Simulation summary

With RPBE on r2SCAN geometries, we obtain for shear displacement of 1/2[11-1] across the (112) slip plane in IrAl (Pm-3m) (remark: not checked against measurements) a generalized stacking fault energy (GSFE) at the end of the slip path, relaxed only normal to the fault plane of 1446 mJ/m². With PBEsol on HSE06 geometries, we obtain for interstitial H (charge +1; 7.8 Å into the Si0.75Ge0.25 from the interface; nearest its centre are H at 0.0 Å, Si at 1.6 Å and Si at 1.6 Å) in a stack of SiO2-capped Si0.75Ge0.25(110) pseudomorphically strained to silicon (remark: atoms' shifts narrowly missed their lab check; one small model of the interface) a defect-induced Si 2p XPS binding energy shift in the initial-state approximation, averaged over 2 atoms located 1.6 Å from the center of the defect of 0.91 eV, a defect-induced Si 2p XPS binding energy shift in the initial-state approximation, averaged over 2 atoms located 2.9 Å from the center of the defect of 0.33 eV, a defect-induced Si 2p BE shift in the initial-state approximation (one atom, 3.0 Å from the defect center) of 0.32 eV, a defect-induced Ge 2p BE shift in the initial-state approximation (one atom, 3.2 Å from the defect center) of 0.35 eV, a defect-induced Si 2p BE shift in the initial-state approximation (one atom, 3.2 Å from the defect center) of 0.34 eV and a defect-induced Si 2p BE shift in the initial-state approximation (one atom, 3.3 Å from the defect center) of 0.38 eV. Calculations on polar orthorhombic (Pca21) Hf0.5Zr0.5O2 with Ti on 6.25% of the cation sites ((001) film, -1% biaxial strain, Hf15Zr15Ti2O64 SQS cell, single domain, axis 1 = long axis, axis 3 ∥ P (fluorite reference)) with DFT-LDA (remark: not checked against measurements) yield a second-order elastic constant C11 of 441 GPa, a second-order elastic constant C22 of 409 GPa, a second-order elastic constant C33 of 403 GPa, a second-order elastic constant C23 of 145 GPa, a second-order elastic constant C13 of 139 GPa and a second-order elastic constant C12 of 188 GPa. With r2SCAN+rVV10, we obtain for Lu,Nb co-doped antipolar orthorhombic Pbca Hf0.5Zr0.5O2 with 12.5% Lu and 12.5% Nb on the cation sites (σ = 0, single SQS configuration, Hf12Zr12Lu4Nb4O64) (remark: not checked against measurements) a computed VBM–CBM gap (counting any defect levels) of 3.3 eV. With r2SCAN+rVV10, we obtain for the reaction Zr-O + H2O → Zr-OH + H-O of one molecule with one Zr-O bond in amorphous ZrO2 (at one 2.01 Å bond picked for a low transition state, with the attacked Zr bonded to 7 O, and the leaving O to 2 Zr at an angle of 150° to the bond, in the product) (remark: a learned potential made the glass; other bonds change too; the molecule falls apart with next to no barrier; the attacked bond doesn't fully break) a distance of the departing oxygen atom from the attacked zirconium atom of 2.25 Å, a d(Zr–O) between the attacked atom and the O from the molecule of 2.20 Å, a r(O_mol···H_transferred) of 1.69 Å and a distance of the transferred hydrogen atom from the leaving oxygen atom of 0.99 Å. With optB88-vdW//rev-vdW-DF2, we obtain for the reaction Ni(Me-amd)2* → Ni(Me-amd)* + Me-amd* on Ni/Si-terminated NiSi(111) (Me-amd: N,N'-dimethylacetamidinate) (remark: the same calculation in rev-vdW-DF2 missed its lab check) a forward barrier Ea,fwd, referenced to the adsorbed reactant of 0.21 eV and a transition-state energy relative to the gas-phase reactant of -4.75 eV. Calculations on gaseous GeH2Br2 (name: dibromogermane) with ωB97M-V//ωB97X-D3(BJ) yield a Br 4p character of the added electron's orbital in the geometry-optimised anion of 38 %, a Ge 4p character of the added electron's orbital in the geometry-optimised anion of 35 %, a Ge 4s character of the added electron's orbital in the geometry-optimised anion of 18 %, a H 1s character of the added electron's orbital in the geometry-optimised anion of 5 % and a r_rms of the extra electron's orbital in the relaxed anion of 2.3 Å. Calculations on PH3 on am-SiO2 with a surface OH concentration of 4.1×10¹⁴ cm⁻² (adsorbed as the whole molecule, 0.69 per square nanometre) with HSE06-D3//r2SCAN+rVV10 (remark: the same calculation in r2SCAN+rVV10 missed its lab check; one small patch, and a learned potential made the glass; the surface is metastable, as it has a lower form) yield a binding energy to the surface (negative if bound) of -0.56 eV. Calculations on a rutile cell of 8 TiO2 formula units with substitution of 1 Al for Ti and 1 F for O (RuO2-clamped (101) epitaxial film, most stable arrangement identified, space group P1, ideal rutile axis convention, fixed-strain monodomain values at 0 K) with DFT-LDA (remark: the same calculation in r2SCAN+rVV10 missed its lab check; for one orientation of the dopants; undoped rutile TiO2 comes out much too soft) yield an orientationally averaged static dielectric constant of 86.1, a through-thickness static relative permittivity of 94.2, a static k-value in the a direction of 87.0, a static κ along the b axis of 71.9 and a static dielectric constant along c of 99.3. With B2GP-PLYP-D3(BJ)//ωB97X-D3(BJ), we obtain for the gas-phase dissociation AsMe2Ph → AsMePh + CH3 (remark: not checked against measurements) a 0 K bond dissociation energy of 2.65 eV. With rev-vdW-DF2, we obtain for (CH3)3CN(ads) on nitrogen-terminated ε-TaN(10-11) a sum of net atomic Bader charges over the adsorbate of -1.02 e, a work function change upon adsorption at one adsorbate per 1.12 nm² of -0.48 eV and a highest unscaled harmonic adsorbate frequency ω_max of 3023 cm^-1. Calculations on the gas-phase dissociative electron attachment e⁻ + PFBr → PF + Br⁻ with ωB97M-V//ωB97X-D3(BJ) (remark: not checked against measurements) yield a 0 K thermochemical limit for the reaction of -0.37 eV. Calculations on the aqueous oxidation of the Si-Si bond of Si(OH)-Si under the dimer of a nine-atom cage cut from Si(100) and capped with H (a cluster model of silicon) by peracetic acid (stepwise oxidative pathway, 1 M etchant, 3 added explicit waters) with PBE0-D3(BJ)/SMD//B3LYP-D4 (remark: this method missed its lab check) yield a ΔG‡ at 25 °C (maximum rise in G from the reactants or any prior minimum) of 72.5 kJ/mol and a lg(k/s⁻¹) per bond from Eyring theory at 25 °C and c(etchant) = 1 mol/L of 0.1. With detailed balance with unit sticking on RPBE//rev-vdW-DF2, we obtain for SiH3N(CH3)2 adsorbed on the Mo(110) surface (remark: the same calculation in rev-vdW-DF2 missed its lab check on binding energies; some starts fell apart, so it may be short-lived) a log10(k_des/s⁻¹) at 200 °C of 0.5, a log10(k_des/s⁻¹) at 300 °C of 3.7 and a log10(k_des/s⁻¹) at 400 °C of 5.9. With ωB97M-V//ωB97X-D3(BJ), we obtain for the gas-phase dissociation iPr → C3H6 + H (parent molecule: isopropyl radical) (remark: not checked against measurements) a 0 K bond dissociation energy of 1.54 eV. Calculations on an O atom (bonded to H and C, and to Ti of the surface; donating an H bond to N) of intact adsorbed EtOH on bare, unpassivated (100) TiN (surface coverage 0.86 nm⁻²) with r2SCAN ΔSCF on r2SCAN+rVV10 geometries (remark: its lab check passed, but had no case like this; the hole is probably overscreened in this small cell) yield a binding energy of the O 1s photoemission line (zero at the Fermi level, calibrated using one measured line) of 534.26 eV. With scalar-relativistic Hartree-Fock, we obtain for the isolated neutral He–Al diatomic system (collision: head-on, energy: CM frame, electronic state: lowest found) (remark: not checked against measurements) a r_min at 1 eV of 1.756 Å, a r_min at 3 eV of 1.330 Å, a r_min at 10 eV of 1.009 Å, a r_min at 30 eV of 0.767 Å, a r_min at 100 eV of 0.518 Å and a r_min at 300 eV of 0.3011 Å. Calculations on the gas-phase protolysis ZnCl2 + HN(CH3)2 → Zn(N(CH3)2)Cl + HCl with ωB97X-D3(BJ) yield an interatomic distance R(Zn-N) of the newly created bond in the first product of 1.80 Å, a Mayer bond order (MBO) of the newly formed Zn–N bond in the first product of 1.05, a Hirshfeld atomic charge of zinc in product 1 of 0.55 e, a length of the newly formed H–Cl bond in the second product of 1.28 Å and a MBO(H–Cl) for the new bond in the second product of 0.99. Calculations on the reaction NH2* + ethanedithiol → C2H5S2* + NH3 (ethanedithiol = 1,2-ethanedithiol) on NH2/NH-terminated amorphous Si3N4 (4.3 NH2/nm², 4.3 NH/nm²) (at a gas pressure of 10 Pa, in a 1.16 nm² simulation cell) with transition-state theory on r2SCAN+rVV10 (remark: this method missed its lab check on sticking probabilities; a higher saddle may lie on the way; its edge-sharing tetrahedra may be unusually reactive; one patch of a glass that a learned potential made; the saddle covers only part of the step; the slab has a lower form) yield an Arrhenius activation energy of the reaction from the adsorbed state at 250 °C of 0.96 eV, a log10(A / s⁻¹) for the reaction from the adsorbed state at 250 °C of 11.0, a log10[k(250 °C)/s⁻¹] for the adsorbed precursor state reacting of 1.7, a log10 of the reverse rate constant in s⁻¹ at 250 °C of 12.2 and a log10 of the reactive sticking coefficient at 250 °C of -8.1. Calculations on gaseous Mo(MeCp)(CO) (name: carbonyl(methylcyclopentadienyl)molybdenum) with ωB97M-V//ωB97X-D3(BJ) (remark: not checked against measurements; a ground state's spin is unsure) yield an electron affinity (adiabatic) of 0.65 eV and a VDE of the anion of 0.75 eV. With rev-vdW-DF2//r2SCAN+rVV10, we obtain for the reaction In* + F* + Si(CH3)3(OCH3)(g) → In(OCH3)* + SiF(CH3)3(g) at a top In atom (originally bonded to 6 F) on (01-12) surface of InF3 (cell area 1.17 nm²) (remark: not checked against measurements) a ligand uptake energy (negative = exothermic) of -0.43 eV. With ωB97M-V//ωB97X-D3(BJ), we obtain for the gas-phase dissociation SiPhF3 → SiPhF2 + F (remark: not checked against measurements) a 0 K bond dissociation energy of 7.03 eV. With binary-encounter-Bethe (BEB) theory on Hartree-Fock orbitals with an ωB97M-V threshold, we obtain for gaseous MoMeCl (name: chloro(methyl)molybdenum) (remark: not checked against measurements; Hartree-Fock's electronic state may differ from DFT's) a maximum total electron-impact ionization cross section of 11.6 Å² and an electron ionization (EI) cross-section peak energy of 69 eV. With ωB97M-V/SMD//B3LYP-D4 with no outer waters and a literature proton hydration energy, we obtain for the aqueous-phase deprotonation step [PtCl(OH)3(H2O)2] → [PtCl(OH)4(H2O)]⁻ + H⁺ (remark: this method missed its lab check; the method's mean absolute error on like measurements is 4.1 log units) an acid ionization constant (pK_a) at 25 °C of 2.7 and a standard Gibbs free energy change for the reaction at 25 °C of 15.4 kJ/mol.